Relaxed structures from a DFT study of these cases:
- tris(tert-butoxy)(hydroxy)silane adsorbed on a full inhibitor layer of (dimethylamino)trimethylsilane (bound by SiMe3(NMe2) → SiC5H14N* + ½ H2; 2.0 per nm²) on bare W(110)
- the reaction Si(OH)(OtBu)3 → Si(OtBu)3* + OH* (Si(OH)(OtBu)3 = tris(tert-butoxy)(hydroxy)silane) at a full inhibitor layer of (dimethylamino)trimethylsilane (bound by SiMe3(NMe2) → SiC5H14N* + ½ H2; 2.0 per nm²) on bare W(110)
- the reaction [C5H14NSi]* + Si(OH)(OtBu)3 → OH* + [C5H14NSi]Si(OtBu)3* (Si(OH)(OtBu)3 = tris(tert-butoxy)(hydroxy)silane) at a full inhibitor layer of (dimethylamino)trimethylsilane (bound by SiMe3(NMe2) → SiC5H14N* + ½ H2; 2.0 per nm²) on bare W(110)
- the reaction Si(OH)(OtBu)3 → Si(OH)(OtBu)2* + OtBu* (Si(OH)(OtBu)3 = tris(tert-butoxy)(hydroxy)silane) at a full inhibitor layer of (dimethylamino)trimethylsilane (bound by SiMe3(NMe2) → SiC5H14N* + ½ H2; 2.0 per nm²) on bare W(110)
- tris(tert-butoxy)(hydroxy)silane adsorbed on a full inhibitor layer of (dimethylamino)trimethylsilane (bound by SiMe3(NMe2) → SiC5H14N* + ½ H2; 2.0 per nm²), less one molecule per cell, on bare W(110)
- the reaction Si(OH)(OtBu)3 → Si(OtBu)3* + OH* (Si(OH)(OtBu)3 = tris(tert-butoxy)(hydroxy)silane) at a full inhibitor layer of (dimethylamino)trimethylsilane (bound by SiMe3(NMe2) → SiC5H14N* + ½ H2; 2.0 per nm²), less one molecule per cell, on bare W(110)
- the reaction Si(OH)(OtBu)3 → Si(OH)(OtBu)2* + OtBu* (Si(OH)(OtBu)3 = tris(tert-butoxy)(hydroxy)silane) at a full inhibitor layer of (dimethylamino)trimethylsilane (bound by SiMe3(NMe2) → SiC5H14N* + ½ H2; 2.0 per nm²), less one molecule per cell, on bare W(110)
- the reaction [C5H14NSi]* + Si(OH)(OtBu)3 → OH* + [C5H14NSi]Si(OtBu)3* (Si(OH)(OtBu)3 = tris(tert-butoxy)(hydroxy)silane) at a full inhibitor layer of (dimethylamino)trimethylsilane (bound by SiMe3(NMe2) → SiC5H14N* + ½ H2; 2.0 per nm²), less one molecule per cell, on bare W(110)

They can include metastable forms and reference structures, such as a clean host or a free molecule. Learned potentials proposed many of the starting structures, and made any amorphous part.

A slab (C22H56N2O4Si3W84), relaxed in r2SCAN+rVV10 with the first 42 atoms held:
171
Lattice="12.9382 0 0 -5.9863 11.47 0 0 0 30" pbc="T T F"
W 3.862 0.273 6
W 11.586 0.819 6
W 6.373 1.365 6
W 1.159 1.912 6
W 8.883 2.458 6
W 3.669 3.004 6
W -1.545 3.55 6
W 6.179 4.096 6
W 0.965 4.643 6
W 8.69 5.189 6
W 3.476 5.735 6
W -1.738 6.281 6
W 5.986 6.827 6
W 0.772 7.374 6
W 8.497 7.92 6
W 3.283 8.466 6
W -1.931 9.012 6
W 5.793 9.558 6
W 0.579 10.104 6
W -4.635 10.651 6
W 3.09 11.197 6
W 0 0 8.235
W 7.724 0.546 8.235
W 2.51 1.092 8.235
W 10.235 1.639 8.235
W 5.021 2.185 8.235
W -0.193 2.731 8.235
W 7.531 3.277 8.235
W 2.317 3.823 8.235
W 10.042 4.37 8.235
W 4.828 4.916 8.235
W -0.386 5.462 8.235
W 7.338 6.008 8.235
W 2.124 6.554 8.235
W -3.09 7.101 8.235
W 4.635 7.647 8.235
W -0.579 8.193 8.235
W 7.145 8.739 8.235
W 1.931 9.285 8.235
W -3.283 9.832 8.235
W 4.441 10.378 8.235
W -0.772 10.924 8.235
W 5.977 6.83 10.447
W 5.802 9.555 10.443
W 3.863 0.274 10.482
W 11.587 0.813 10.473
W 6.363 1.377 10.456
W 1.183 1.936 10.513
W 8.885 2.457 10.481
W 3.654 2.986 10.506
W -1.534 3.542 10.457
W 6.18 4.107 10.474
W 0.967 4.66 10.488
W 8.688 5.182 10.476
W 3.453 5.71 10.488
W -1.745 6.266 10.469
W 0.775 7.393 10.475
W 8.494 7.912 10.467
W 3.272 8.458 10.48
W -1.93 9.018 10.46
W 0.585 10.111 10.48
W -4.622 10.678 10.478
W 3.077 11.18 10.473
W 0.004 0.024 12.61
W 7.773 0.51 12.647
W 10.261 1.637 12.62
W 5.05 2.18 12.616
W -0.212 2.746 12.641
W 4.86 4.891 12.578
W -0.437 5.437 12.586
W -3.101 7.085 12.61
W 4.599 7.642 12.584
W -0.577 8.18 12.591
W 7.113 8.766 12.567
W -3.266 9.831 12.609
W 4.42 10.348 12.619
W -0.727 10.919 12.608
W 7.549 3.251 12.657
W 9.982 4.354 12.712
W 7.31 6.073 12.695
W 2.153 6.531 12.705
W 2.521 1.099 12.809
W 1.898 9.205 12.809
W 2.285 3.771 12.923
C 9.362 0.295 14.31
O 2.223 5.418 14.476
H 4.114 10.892 14.542
C 8.852 3.857 14.639
H -3.714 9.641 14.639
H 7.758 3.531 14.705
H 9.899 1.124 14.833
H 3.11 5.494 14.847
H -2.956 7.55 14.786
H 7.104 10.705 14.904
N 7.24 6.263 15.041
O 2.294 0.954 15.069
H 8 8.235 15.102
H 5.563 0.067 15.178
H 9.343 3.073 15.218
H 5.167 6.173 15.182
H 6.238 8.107 15.196
N 1.956 9.322 15.196
Si 2.242 2.654 15.339
H 5.945 4.589 15.254
H -0.257 4.961 15.344
H -0.163 9.199 15.314
H -1.36 2.671 15.405
H -1.868 6.308 15.387
H -2.204 10.367 15.355
C -2.847 6.743 15.543
H 3.014 7.539 15.541
C 7.183 7.655 15.523
H 4.034 8.978 15.493
C -3.246 10.117 15.532
Si 2.065 11.108 15.526
Si 8.754 5.442 15.598
C 6.034 5.627 15.58
H 0.697 7.672 15.562
H 6.404 1.437 15.829
C 3.076 8.587 15.835
C 0.716 8.744 15.774
C 6.356 0.348 15.876
C -5.537 11.09 15.897
C -4.038 11.323 15.967
H -0.084 0.544 16.097
O 3.607 2.88 16.29
H -3.299 9.341 16.296
C -0.101 4.946 16.429
C -1.352 2.78 16.495
O 1.043 2.805 16.478
H -2.835 7.278 16.501
H 0.849 5.437 16.629
H 7.229 7.701 16.622
H 7.096 10.332 16.625
H 3.903 5.445 16.674
H 6.022 5.685 16.674
H 10.697 3.334 16.798
H 6.005 3.477 16.85
H 6.056 0.06 16.892
C -0.101 3.519 16.942
H -0.895 5.507 16.923
H 3.013 8.66 16.928
H 0.684 8.896 16.863
H 11.534 1.793 16.958
H 3.964 11.027 17.196
C 2.918 11.342 17.197
C 2.368 0.174 17.389
H 3.433 0.403 17.418
H 8.884 0.941 17.433
C 8.595 5.074 17.446
C 3.948 3.459 17.565
C 3.564 4.938 17.572
H 2.481 5.034 17.624
C 5.448 3.231 17.746
H 8.043 4.158 17.66
H 1.806 1.017 17.775
H 9.597 4.962 17.87
H 5.63 2.179 17.97
H 8.118 5.894 17.992
H -3.811 10.774 18.02
H 2.4 10.823 18.009
H 3.994 5.45 18.437
C -0.088 3.541 18.473
H 5.827 3.827 18.579
H 2.204 2.793 18.69
C 3.281 2.819 18.787
H -1.041 3.935 18.833
H 0.033 2.532 18.873
H 0.706 4.178 18.864
H 3.65 1.813 18.971
H 3.531 3.426 19.662

A slab (C22H56N2O4Si3W84), relaxed in r2SCAN+rVV10 with the first 42 atoms held:
171
Lattice="12.9382 0 0 -5.9863 11.47 0 0 0 30" pbc="T T F"
W 3.862 0.273 6
W 11.586 0.819 6
W 6.373 1.365 6
W 1.159 1.912 6
W 8.883 2.458 6
W 3.669 3.004 6
W -1.545 3.55 6
W 6.179 4.096 6
W 0.965 4.643 6
W 8.69 5.189 6
W 3.476 5.735 6
W -1.738 6.281 6
W 5.986 6.827 6
W 0.772 7.374 6
W 8.497 7.92 6
W 3.283 8.466 6
W -1.931 9.012 6
W 5.793 9.558 6
W 0.579 10.104 6
W -4.635 10.651 6
W 3.09 11.197 6
W 0 0 8.235
W 7.724 0.546 8.235
W 2.51 1.092 8.235
W 10.235 1.639 8.235
W 5.021 2.185 8.235
W -0.193 2.731 8.235
W 7.531 3.277 8.235
W 2.317 3.823 8.235
W 10.042 4.37 8.235
W 4.828 4.916 8.235
W -0.386 5.462 8.235
W 7.338 6.008 8.235
W 2.124 6.554 8.235
W -3.09 7.101 8.235
W 4.635 7.647 8.235
W -0.579 8.193 8.235
W 7.145 8.739 8.235
W 1.931 9.285 8.235
W -3.283 9.832 8.235
W 4.441 10.378 8.235
W -0.772 10.924 8.235
W 6.37 1.381 10.447
W 5.799 9.551 10.444
W 3.864 0.275 10.468
W 11.591 0.819 10.481
W 1.166 1.927 10.498
W 8.892 2.463 10.485
W 3.667 2.987 10.48
W -1.529 3.551 10.485
W 6.185 4.112 10.47
W 0.953 4.646 10.497
W 8.687 5.184 10.48
W 3.463 5.713 10.479
W -1.751 6.258 10.471
W 5.974 6.827 10.462
W 0.774 7.374 10.491
W 8.488 7.911 10.466
W 3.275 8.457 10.48
W -1.931 9.012 10.453
W 0.588 10.114 10.468
W -4.625 10.673 10.471
W 3.078 11.186 10.471
W 0.006 0.013 12.601
W 7.772 0.52 12.648
W 10.257 1.642 12.621
W 5.072 2.186 12.596
W 4.799 4.909 12.618
W -3.091 7.084 12.608
W 4.572 7.65 12.593
W -0.609 8.239 12.566
W 7.118 8.77 12.585
W -3.275 9.82 12.594
W 4.418 10.347 12.621
W -0.73 10.938 12.592
W -0.204 2.727 12.718
W 7.537 3.27 12.656
W 10 4.375 12.725
W -0.414 5.429 12.675
W 7.301 6.088 12.695
W 2.111 6.552 12.682
W 2.534 1.067 12.778
W 2.358 3.719 12.751
W 1.868 9.237 12.794
C 9.354 0.267 14.309
O 0.858 6.02 14.33
H 4.151 10.886 14.52
H 7.637 3.759 14.649
C 8.767 3.927 14.611
H 1.169 5.196 14.745
H -3.415 9.698 14.715
H 9.897 1.12 14.775
H -2.735 7.516 14.828
N 7.305 6.389 15.032
O 2.425 1.039 15.053
Si 1.865 2.679 15.102
H 6.398 8.289 15.09
H 8.176 8.317 15.091
H -5.56 10.66 15.062
H 9.12 3.1 15.224
H 5.228 6.375 15.204
N 1.892 9.342 15.168
H -1.936 10.597 15.237
H 5.795 0.515 15.319
H 5.966 4.776 15.293
H -0.22 9.431 15.324
H 2.823 7.468 15.364
H 10.78 2.61 15.498
H 0.482 7.815 15.533
C 7.305 7.793 15.472
H 3.937 8.832 15.463
C -2.921 10.255 15.541
O 0.262 2.47 15.559
Si 8.773 5.5 15.599
C 6.081 5.815 15.594
Si 2.173 11.083 15.606
H -0.863 4.738 15.744
H 3.45 5.465 15.721
H -1.813 6.347 15.742
C -2.803 6.78 15.656
H 4.884 3.177 15.803
C 2.947 8.477 15.755
C 0.61 8.875 15.758
C 6.607 0.547 16.046
C -3.769 11.411 16.009
H 6.892 1.601 16.135
C -5.234 11.008 16.053
H 0.117 0.363 16.344
H -2.812 9.516 16.336
H 11.118 1.228 16.55
C 11.079 2.316 16.501
O 2.378 3.239 16.58
H -2.988 7.382 16.556
H 7.285 7.863 16.57
C -0.486 2.898 16.73
C -0.544 4.412 16.735
H 6.087 5.885 16.688
C 3.335 5.384 16.803
H 2.868 8.452 16.848
H 7.576 10.183 16.757
C 4.751 3.248 16.886
H 0.611 9.01 16.85
H 6.253 0.214 17.028
H 0.435 4.837 16.95
H 2.344 5.761 17.065
H 10.357 2.676 17.237
C 3.437 3.93 17.227
H 4.084 10.68 17.228
H 4.742 2.237 17.286
H 5.601 3.773 17.324
H 4.071 6.014 17.304
C 3.06 11.056 17.272
C 2.736 0.336 17.388
H 3.819 0.458 17.356
C 8.522 5.057 17.418
H -1.253 4.776 17.482
H 7.831 4.223 17.558
H 9.078 0.601 17.674
H 2.288 1.255 17.741
H 9.481 4.763 17.854
H 8.158 5.906 18.005
H 2.507 10.445 17.992
H 0.055 1.298 18.12
C 0.017 2.386 18.079
H -3.482 11.003 18.091
H 0.987 2.789 18.337
C 3.22 3.848 18.74
H -0.704 2.712 18.834
H 2.286 4.334 19.03
H 3.202 2.812 19.084
H 4.04 4.36 19.249

A slab (C10H28N2Si2W84), relaxed in r2SCAN+rVV10 with the first 42 atoms held:
126
Lattice="12.9382 0 0 -5.9863 11.47 0 0 0 25" pbc="T T F"
W 3.862 0.273 6
W 11.586 0.819 6
W 6.373 1.365 6
W 1.159 1.912 6
W 8.883 2.458 6
W 3.669 3.004 6
W -1.545 3.55 6
W 6.179 4.096 6
W 0.965 4.643 6
W 8.69 5.189 6
W 3.476 5.735 6
W -1.738 6.281 6
W 5.986 6.827 6
W 0.772 7.374 6
W 8.497 7.92 6
W 3.283 8.466 6
W -1.931 9.012 6
W 5.793 9.558 6
W 0.579 10.104 6
W -4.635 10.651 6
W 3.09 11.197 6
W 0 0 8.235
W 7.724 0.546 8.235
W 2.51 1.092 8.235
W 10.235 1.639 8.235
W 5.021 2.185 8.235
W -0.193 2.731 8.235
W 7.531 3.277 8.235
W 2.317 3.823 8.235
W 10.042 4.37 8.235
W 4.828 4.916 8.235
W -0.386 5.462 8.235
W 7.338 6.008 8.235
W 2.124 6.554 8.235
W -3.09 7.101 8.235
W 4.635 7.647 8.235
W -0.579 8.193 8.235
W 7.145 8.739 8.235
W 1.931 9.285 8.235
W -3.283 9.832 8.235
W 4.441 10.378 8.235
W -0.772 10.924 8.235
W 5.805 9.55 10.449
W 3.867 0.271 10.473
W 11.582 0.816 10.474
W 6.368 1.377 10.459
W 1.163 1.913 10.472
W 8.884 2.459 10.488
W 3.67 3.001 10.469
W -1.539 3.551 10.467
W 6.185 4.113 10.477
W 0.959 4.643 10.47
W 8.687 5.184 10.488
W 3.471 5.728 10.468
W -1.746 6.269 10.473
W 5.98 6.828 10.469
W 0.778 7.384 10.483
W 8.49 7.908 10.478
W 3.28 8.467 10.479
W -1.932 9.015 10.467
W 0.584 10.108 10.487
W -4.632 10.658 10.47
W 3.074 11.183 10.474
W 0.029 0.016 12.628
W 2.519 1.096 12.647
W 10.268 1.633 12.626
W 5.053 2.179 12.615
W -0.199 2.724 12.637
W 2.313 3.81 12.635
W 4.802 4.91 12.616
W -0.4 5.442 12.63
W 2.118 6.533 12.622
W -3.102 7.092 12.621
W 4.595 7.659 12.604
W -0.6 8.185 12.619
W 7.131 8.769 12.607
W -3.281 9.834 12.625
W 4.433 10.352 12.622
W -0.76 10.925 12.627
W 7.758 0.508 12.662
W 7.552 3.256 12.663
W 9.999 4.375 12.729
W 7.307 6.058 12.742
W 1.881 9.225 12.809
C 9.379 0.268 14.316
H 4.149 10.872 14.531
C 8.932 3.778 14.64
H 7.892 3.307 14.71
H 9.942 1.098 14.815
H 5.102 5.834 15.149
N 7.202 6.094 15.13
H 9.527 3.03 15.177
H -2.727 7.237 15.167
N 1.894 9.33 15.187
H 6.21 7.949 15.319
H 7.977 8.068 15.305
H 5.76 0.371 15.407
H 6.018 4.334 15.379
H 2.745 7.414 15.441
H 3.919 8.734 15.449
H -0.227 9.472 15.362
H 0.435 7.836 15.504
C 5.991 5.396 15.628
Si 2.19 11.079 15.623
Si 8.697 5.258 15.74
C 7.135 7.476 15.665
C 2.924 8.437 15.783
C 0.597 8.886 15.768
H -1.906 5.945 16.02
C -2.854 6.488 15.96
C 6.604 0.508 16.082
H 6.821 1.581 16.093
H 5.889 5.514 16.714
H 7.135 7.471 16.764
H -3.002 7.032 16.899
H 2.876 8.465 16.878
H 0.612 8.978 16.863
H 6.313 0.214 17.096
H 4.192 10.708 17.113
C 3.187 11.123 17.218
H 9.28 0.701 17.517
H 7.612 3.829 17.509
C 8.351 4.633 17.482
H 9.284 4.235 17.892
H 2.684 10.605 18.039
H 8.018 5.424 18.159

A slab (C10H28N2Si2W84), relaxed in r2SCAN+rVV10 with the first 42 atoms held:
126
Lattice="12.9382 0 0 -5.9863 11.47 0 0 0 25" pbc="T T F"
W 3.862 0.273 6
W 11.586 0.819 6
W 6.373 1.365 6
W 1.159 1.912 6
W 8.883 2.458 6
W 3.669 3.004 6
W -1.545 3.55 6
W 6.179 4.096 6
W 0.965 4.643 6
W 8.69 5.189 6
W 3.476 5.735 6
W -1.738 6.281 6
W 5.986 6.827 6
W 0.772 7.374 6
W 8.497 7.92 6
W 3.283 8.466 6
W -1.931 9.012 6
W 5.793 9.558 6
W 0.579 10.104 6
W -4.635 10.651 6
W 3.09 11.197 6
W 0 0 8.235
W 7.724 0.546 8.235
W 2.51 1.092 8.235
W 10.235 1.639 8.235
W 5.021 2.185 8.235
W -0.193 2.731 8.235
W 7.531 3.277 8.235
W 2.317 3.823 8.235
W 10.042 4.37 8.235
W 4.828 4.916 8.235
W -0.386 5.462 8.235
W 7.338 6.008 8.235
W 2.124 6.554 8.235
W -3.09 7.101 8.235
W 4.635 7.647 8.235
W -0.579 8.193 8.235
W 7.145 8.739 8.235
W 1.931 9.285 8.235
W -3.283 9.832 8.235
W 4.441 10.378 8.235
W -0.772 10.924 8.235
W 5.805 9.551 10.449
W 3.867 0.27 10.473
W 11.583 0.816 10.474
W 6.368 1.377 10.458
W 1.163 1.913 10.473
W 8.884 2.459 10.486
W 3.67 3.001 10.469
W -1.539 3.551 10.467
W 6.184 4.113 10.477
W 0.959 4.643 10.47
W 8.686 5.183 10.488
W 3.471 5.728 10.468
W -1.746 6.269 10.473
W 5.98 6.828 10.47
W 0.778 7.384 10.482
W 8.489 7.907 10.478
W 3.28 8.468 10.479
W -1.932 9.015 10.466
W 0.584 10.107 10.488
W -4.631 10.658 10.47
W 3.075 11.183 10.474
W 0.03 0.017 12.627
W 2.52 1.096 12.647
W 10.269 1.634 12.624
W 5.054 2.178 12.615
W -0.198 2.724 12.637
W 2.314 3.811 12.635
W 4.803 4.91 12.616
W -0.4 5.441 12.63
W 2.118 6.534 12.622
W -3.103 7.091 12.62
W 4.594 7.661 12.604
W -0.601 8.184 12.62
W 7.131 8.769 12.607
W -3.281 9.832 12.626
W 4.434 10.352 12.622
W -0.761 10.924 12.626
W 7.758 0.509 12.662
W 7.551 3.254 12.661
W 9.999 4.375 12.73
W 7.307 6.059 12.743
W 1.881 9.224 12.811
C 9.381 0.272 14.314
H 4.149 10.877 14.533
C 8.932 3.772 14.638
H 7.895 3.29 14.705
H 9.943 1.102 14.811
H 5.099 5.834 15.146
N 7.2 6.087 15.132
H 9.532 3.026 15.173
H -2.725 7.219 15.19
N 1.906 9.335 15.192
H 6.216 7.947 15.318
H 7.983 8.057 15.319
H 5.735 0.312 15.401
H 6.01 4.331 15.377
H -0.218 9.437 15.368
H 2.787 7.435 15.457
H 0.478 7.818 15.534
H 3.942 8.773 15.455
C 5.985 5.392 15.627
Si 2.182 11.09 15.617
Si 8.69 5.245 15.746
C 7.136 7.468 15.67
C 2.952 8.463 15.791
C 0.619 8.874 15.781
H 6.773 1.591 15.978
H -1.912 5.92 16.04
C -2.857 6.468 15.98
C 6.587 0.515 16.051
H 5.881 5.51 16.712
H 7.125 7.459 16.77
H -3.006 7.007 16.922
H 2.905 8.499 16.886
H 0.633 8.984 16.875
H 6.319 0.284 17.087
H 4.181 10.757 17.116
C 3.171 11.157 17.217
H 9.247 0.738 17.511
H 7.595 3.804 17.498
C 8.334 4.608 17.481
H 9.265 4.207 17.893
H 2.673 10.635 18.039
H 7.996 5.394 18.163

A slab (C22H56N2O4Si3W84), relaxed in r2SCAN+rVV10 with the first 42 atoms held:
171
Lattice="12.9382 0 0 -5.9863 11.47 0 0 0 30" pbc="T T F"
W 3.862 0.273 6
W 11.586 0.819 6
W 6.373 1.365 6
W 1.159 1.912 6
W 8.883 2.458 6
W 3.669 3.004 6
W -1.545 3.55 6
W 6.179 4.096 6
W 0.965 4.643 6
W 8.69 5.189 6
W 3.476 5.735 6
W -1.738 6.281 6
W 5.986 6.827 6
W 0.772 7.374 6
W 8.497 7.92 6
W 3.283 8.466 6
W -1.931 9.012 6
W 5.793 9.558 6
W 0.579 10.104 6
W -4.635 10.651 6
W 3.09 11.197 6
W 0 0 8.235
W 7.724 0.546 8.235
W 2.51 1.092 8.235
W 10.235 1.639 8.235
W 5.021 2.185 8.235
W -0.193 2.731 8.235
W 7.531 3.277 8.235
W 2.317 3.823 8.235
W 10.042 4.37 8.235
W 4.828 4.916 8.235
W -0.386 5.462 8.235
W 7.338 6.008 8.235
W 2.124 6.554 8.235
W -3.09 7.101 8.235
W 4.635 7.647 8.235
W -0.579 8.193 8.235
W 7.145 8.739 8.235
W 1.931 9.285 8.235
W -3.283 9.832 8.235
W 4.441 10.378 8.235
W -0.772 10.924 8.235
W 5.807 9.549 10.45
W 3.864 0.279 10.464
W 11.581 0.831 10.47
W 6.372 1.385 10.453
W 1.172 1.924 10.532
W 8.885 2.463 10.481
W 3.659 2.993 10.485
W -1.541 3.547 10.454
W 6.183 4.115 10.475
W 0.955 4.619 10.499
W 8.686 5.187 10.475
W 3.457 5.704 10.487
W -1.743 6.265 10.468
W 5.975 6.828 10.464
W 0.779 7.385 10.471
W 8.487 7.903 10.471
W 3.283 8.469 10.47
W -1.929 9.014 10.455
W 0.585 10.114 10.478
W -4.619 10.656 10.456
W 3.079 11.184 10.47
W 10.254 1.626 12.609
W 5.056 2.199 12.594
W 4.817 4.913 12.608
W -0.408 5.448 12.609
W 2.102 6.568 12.592
W -3.1 7.083 12.62
W 4.594 7.66 12.604
W -0.599 8.193 12.588
W 7.13 8.749 12.611
W -3.295 9.808 12.584
W 4.408 10.348 12.626
W -0.757 10.948 12.587
W 7.769 0.524 12.661
W 2.544 1.083 12.726
W -0.22 2.708 12.74
W 7.568 3.267 12.653
W 10.019 4.385 12.692
W 7.324 6.045 12.725
W 6.944 11.425 12.66
W 1.856 9.268 12.785
W 2.324 3.875 12.957
C 9.438 0.206 14.382
C 9.086 3.825 14.625
H 4.225 10.824 14.55
H 8.032 3.404 14.705
H -1.201 11.431 14.673
H 10.023 1.083 14.766
Si 0.527 0.833 14.918
O 0.042 2.485 14.925
O 2.258 0.944 15.022
H 0.873 3.055 15.047
O 2.136 3.881 14.961
H 0.776 6.165 14.986
H -2.727 7.418 14.973
H -3.016 9.785 15.002
H 5.263 5.606 15.107
N 7.303 6.065 15.097
H 9.672 3.073 15.168
H 7.87 8.112 15.214
N 1.677 9.527 15.15
H -0.433 9.748 15.183
H 6.681 1.797 15.316
H 2.408 7.584 15.278
H 0.139 8.098 15.347
H 4.675 1.556 15.433
H 6.295 4.213 15.442
H 6.13 7.798 15.361
C 4.519 0.488 15.597
C 6.171 5.279 15.625
H 3.449 6.021 15.625
C 7.124 7.431 15.633
H 3.642 8.794 15.565
C 0.335 9.133 15.634
H -0.234 4.915 15.719
Si 8.859 5.342 15.67
Si 2.189 11.217 15.692
C -2.82 6.711 15.814
C 2.6 8.537 15.761
C 0.643 5.55 15.885
C 3.101 0.243 15.993
H -1.829 6.29 15.973
C -3.185 10.223 16
C 7.252 1.326 16.107
C 1.856 4.675 16.142
H 8.121 1.962 16.318
H -4.207 10.014 16.306
H 5.172 0.133 16.388
H 5.283 10.086 16.366
O 0.306 0.39 16.495
C 3.114 5.442 16.482
H 10.623 1.155 16.621
H 3.893 4.724 16.74
H 6.044 5.459 16.7
H 0.448 6.206 16.737
H -3.08 7.311 16.694
H 7.207 7.43 16.73
H 0.272 9.199 16.731
H -2.494 9.715 16.677
H 2.429 8.439 16.838
H 6.68 1.266 17.033
H 0.746 3.058 17.115
C 1.526 3.783 17.342
H 2.955 6.106 17.335
H 6.698 9.525 17.254
C 5.825 10.175 17.309
C 2.998 0.847 17.395
C 12.307 0.128 17.526
C 11.237 1.211 17.518
H 3.607 1.75 17.451
H 11.723 2.187 17.533
C 8.636 4.785 17.461
C 2.586 10.849 17.512
H 7.921 3.967 17.567
H 1.981 1.082 17.659
H 2.408 3.259 17.69
H 9.603 4.422 17.826
H 3.378 10.157 17.755
H 1.652 10.43 17.91
H 8.736 0.31 18.049
H 3.398 0.132 18.118
H 8.328 5.597 18.126
H 5.202 9.828 18.134
H 1.171 4.421 18.155
H 10.592 1.133 18.393
C 0.091 0.178 18.875
H -5.064 10.943 18.898
H 0.473 1.179 19.084
H 6.342 11.382 19.667

A slab (C22H56N2O4Si3W84), relaxed in r2SCAN+rVV10 with the first 42 atoms held:
171
Lattice="12.9382 0 0 -5.9863 11.47 0 0 0 30" pbc="T T F"
W 3.862 0.273 6
W 11.586 0.819 6
W 6.373 1.365 6
W 1.159 1.912 6
W 8.883 2.458 6
W 3.669 3.004 6
W -1.545 3.55 6
W 6.179 4.096 6
W 0.965 4.643 6
W 8.69 5.189 6
W 3.476 5.735 6
W -1.738 6.281 6
W 5.986 6.827 6
W 0.772 7.374 6
W 8.497 7.92 6
W 3.283 8.466 6
W -1.931 9.012 6
W 5.793 9.558 6
W 0.579 10.104 6
W -4.635 10.651 6
W 3.09 11.197 6
W 0 0 8.235
W 7.724 0.546 8.235
W 2.51 1.092 8.235
W 10.235 1.639 8.235
W 5.021 2.185 8.235
W -0.193 2.731 8.235
W 7.531 3.277 8.235
W 2.317 3.823 8.235
W 10.042 4.37 8.235
W 4.828 4.916 8.235
W -0.386 5.462 8.235
W 7.338 6.008 8.235
W 2.124 6.554 8.235
W -3.09 7.101 8.235
W 4.635 7.647 8.235
W -0.579 8.193 8.235
W 7.145 8.739 8.235
W 1.931 9.285 8.235
W -3.283 9.832 8.235
W 4.441 10.378 8.235
W -0.772 10.924 8.235
W 3.862 0.278 10.473
W 11.583 0.829 10.472
W 6.37 1.385 10.455
W 1.174 1.924 10.535
W 8.884 2.461 10.481
W 3.661 2.992 10.484
W -1.542 3.545 10.453
W 6.183 4.114 10.477
W 0.955 4.62 10.494
W 8.685 5.186 10.475
W 3.457 5.703 10.487
W -1.743 6.264 10.463
W 5.977 6.826 10.463
W 0.78 7.384 10.468
W 8.488 7.907 10.472
W 3.285 8.469 10.468
W -1.932 9.013 10.451
W 5.81 9.551 10.452
W 0.584 10.116 10.476
W -4.619 10.657 10.461
W 3.081 11.183 10.468
W 10.25 1.626 12.609
W 5.06 2.189 12.607
W 4.822 4.912 12.605
W -0.41 5.452 12.602
W 2.1 6.57 12.593
W -3.096 7.079 12.608
W 4.592 7.66 12.602
W -0.596 8.183 12.58
W 7.126 8.751 12.611
W -3.284 9.806 12.606
W 4.407 10.346 12.629
W -0.741 10.941 12.577
W 7.765 0.524 12.661
W 2.536 1.096 12.725
W -0.22 2.715 12.734
W 7.569 3.265 12.658
W 10.015 4.385 12.693
W 7.329 6.048 12.726
W 6.936 11.436 12.676
W 1.855 9.27 12.771
W 2.329 3.879 12.953
C 9.432 0.185 14.369
C 9.066 3.813 14.626
H -2.512 10.005 14.621
H 4.233 10.812 14.551
H 10.007 1.074 14.739
H 8.014 3.388 14.71
H 4.755 0.738 14.892
O 0.032 2.541 14.914
O 2.177 3.921 14.921
Si 0.465 0.87 14.961
H 0.864 3.093 15.027
H -2.704 7.383 15.02
O 2.18 0.939 15.116
H 5.283 5.703 15.106
N 7.331 6.097 15.101
N 1.605 9.53 15.118
H -0.429 10.081 15.126
H 9.656 3.062 15.164
H 0.628 6.048 15.208
H 2.105 7.519 15.235
H 7.954 8.116 15.169
H -0.142 8.331 15.19
H 6.206 7.869 15.343
H 6.635 1.739 15.403
H 6.267 4.279 15.453
C 0.212 9.311 15.545
H -4.07 9.834 15.545
C 6.177 5.351 15.631
H 3.42 6.088 15.588
C 7.192 7.477 15.617
H 3.454 8.587 15.598
C -3.033 10.161 15.594
Si 8.862 5.327 15.681
C 2.383 8.438 15.745
Si 2.199 11.181 15.687
C -2.767 6.647 15.837
C 4.38 0.752 15.927
H -1.782 6.186 15.908
C 3.012 0.144 16.02
H -0.193 4.72 16.035
C 0.655 5.407 16.097
C 7.257 1.268 16.157
C 1.957 4.619 16.168
H 4.355 1.794 16.255
H 8.115 1.927 16.341
H -2.497 9.524 16.301
O 0.153 0.497 16.536
H 10.478 1.213 16.488
C 3.171 5.474 16.451
H 5.067 0.199 16.559
H 0.125 9.32 16.644
H 4.01 4.814 16.66
H 6.055 5.539 16.705
H 7.286 7.504 16.713
H -2.954 7.208 16.76
H 2.154 8.336 16.811
H 5.255 10.167 16.837
H 0.534 6.032 16.987
H 6.73 1.177 17.106
H 1.037 2.891 17.116
H 11.521 2.47 17.15
H 2.787 3.028 17.349
C 1.856 3.588 17.284
H 3.007 6.112 17.323
C 11.067 1.498 17.355
C 2.625 0.163 17.503
C 8.603 4.774 17.467
C 2.624 10.724 17.477
C 12.174 0.485 17.621
H 7.87 3.971 17.565
H 3.306 9.905 17.657
H -4.167 10.94 17.713
H 2.343 1.15 17.848
H 9.557 4.394 17.846
C 5.746 10.503 17.752
H 6.641 9.892 17.893
H 1.652 10.439 17.901
H 8.944 0.123 18.04
H 8.302 5.594 18.125
H -2.481 11.311 18.066
H 10.403 1.6 18.214
H 1.69 4.098 18.236
H 5.087 10.35 18.606
C -0.092 0.899 18.939
H 0.354 1.89 18.865
H 0.67 0.192 19.259
H 12.078 0.934 19.713
